| formula | case | method | remark | initial-state Zn 1s core-level binding energy shift relative to the Zn average in the defect-free film [eV] | Zn 1s binding energy shift in the initial-state approximation, relative to the same atom without the defect [eV] |
|---|---|---|---|---|---|
| amorphous Ga-Zn oxide (Ga:Zn = 1:5) | Zn atom (with a share of the trapped electrons; neighbours O at 1.99, 2.15 and 2.16 Å; nearest metal Zn at 2.76 Å; 1.79 Å from the defect) at an O vacancy (charge 0; the missing O was bonded to 4 Zn; nearest metals Zn at 1.5 Å, Zn at 1.8 Å, Zn at 1.9 Å, Zn at 2.5 Å and Zn at 3.3 Å) | r2SCAN | not checked against measurements; a learned potential made the glass; with the core hole its sign may differ | 1.17 | 1.23 |